DFT results

Li2RuBr6 (P-31m) | rVV10 | DOS within ~0.2 eV of EF: 0.581 states/eV per atom | spin polarisation near the Fermi level: -98.46 % | Voigt–Reuss–Hill shear modulus: 9.05 GPa | VRH-averaged elastic modulus E: 23.58 GPa | stiffness matrix element C11: 44.68 GPa | stiffness matrix element C12: 14.62 GPa
Zn₂Cu₂Au₂Pd, thin (001)-oriented layer, thickness: approx. 12 Å, indexing: ordered cell, substitution: In for outermost Au | hybrid DFT (HSE06) | DOS within ~0.2 eV of EF: 0.284 states/eV per atom
Zn₂IrSr(101̄0) surface (#194), slab thickness = 3.7 Å | DFT (r2SCAN) (remark: doubtful) | DOS within ~0.2 eV of EF: 0.298 states/eV per atom
Mg2Zn2Al (P4/mbm), (100) surface, 6.6 Å film | DFT (PBEsol) (remark: doubtful) | DOS within ~0.2 eV of EF: 0.465 states/eV per atom
BaInP, (100) film, about 8 Å thick (on the ordered crystal's own axes), with Ca for the outermost Ba | DFT (r2SCAN) | DOS within ~0.2 eV of EF: 0.274 states/eV per atom
Hf₃P (#63) | r2SCAN+SOC | DOS within ~0.2 eV of EF: 0.535 states/eV per atom
NiTi₂(0 1 0) surface (#63), slab thickness = 8.6 Å | hybrid DFT (HSE06) | DOS within ~0.2 eV of EF: 0.821 states/eV per atom
Al₅Co₂Rh₂Ru(0 1 0) surface (#8), slab thickness = 6.2 Å | hybrid DFT (HSE06) | DOS within ~0.2 eV of EF: 0.304 states/eV per atom
RuUB₄(0 1 0) surface (#65), slab thickness = 9.3 Å | r2SCAN+rVV10 | DOS within ~0.2 eV of EF: 0.927 states/eV per atom
Zn₃La₂Ba(1 1 0) surface (#123), slab thickness = 10.7 Å | AM05 (remark: doubtful) | DOS within ~0.2 eV of EF: 0.869 states/eV per atom
In₃Hf₂Mg(1 1 0) surface (#123), slab thickness = 6.6 Å | DFT-LDA (remark: doubtful) | DOS within ~0.2 eV of EF: 0.795 states/eV per atom
Pt₃W(101̄0) surface (#194), slab thickness = 9.5 Å | r2SCAN+D3(BJ)+SOC | DOS within ~0.2 eV of EF: 0.674 states/eV per atom
NbCo2Cu (Fm-3m), (110) surface, 8.2 Å film | vdW-DF2 | DOS within ~0.2 eV of EF: 0.767 states/eV per atom
Ni₂Fe(101̄0) surface (#189), slab thickness = 17.6 Å | DFT (r2SCAN) | DOS within ~0.2 eV of EF: 0.900 states/eV per atom | spin polarisation near the Fermi level: -68.40 % | maximum site-projected spin moment: 3.089 μ_B
Sn₂RuLa₆(101̄0) surface (#189), slab thickness = 7.3 Å | DFT (r2SCAN) | DOS within ~0.2 eV of EF: 1.184 states/eV per atom
MoWNb₂C₄(112̄0) surface (#156), slab thickness = 5.9 Å | hybrid DFT (HSE06) | DOS within ~0.2 eV of EF: 0.412 states/eV per atom
Mg6Ir2Ag (P-3m1), (11-20) surface, 9.1 Å film | hybrid DFT (HSE06) | DOS within ~0.2 eV of EF: 0.389 states/eV per atom
PdNi2 (P-3m1) | DFT (r2SCAN) | DOS within ~0.2 eV of EF: 1.009 states/eV per atom | spin polarisation near the Fermi level: -66.78 % | maximum site-projected spin moment: 0.946 μ_B
Mn3Ga2Al (Cmmm), (010) surface, 11.4 Å film | DFT (PBEsol) | DOS within ~0.2 eV of EF: 0.654 states/eV per atom | spin polarisation near the Fermi level: -7.90 % | maximum site-projected spin moment: 2.966 μ_B
Ag₂Pd₆Pt(1 0 0) surface (#12), slab thickness = 4.1 Å | DFT (PBEsol) | DOS within ~0.2 eV of EF: 2.090 states/eV per atom
Fe4Ni, (10-11) film, about 8 Å thick ({733} on the underlying cubic axes), with Cu for the outermost Fe | DFT (r2SCAN) | DOS within ~0.2 eV of EF: 0.733 states/eV per atom | spin polarisation near the Fermi level: -60.13 % | maximum site-projected spin moment: 3.065 μ_B
Pt₈Ir (#139) | HISS | DOS within ~0.2 eV of EF: 1.177 states/eV per atom
Ni₂Co₂Fe (#160) | DFT (PBEsol) | DOS within ~0.2 eV of EF: 1.178 states/eV per atom | spin polarisation near the Fermi level: -61.75 % | Voigt–Reuss–Hill shear modulus: 84.73 GPa | VRH-averaged elastic modulus E: 223.8 GPa | stiffness matrix element C11: 353.9 GPa | stiffness matrix element C12: 161.9 GPa
Nb₂CSi(112̄0) surface (#194), slab thickness = 8.0 Å | DFT (r2SCAN) | DOS within ~0.2 eV of EF: 0.449 states/eV per atom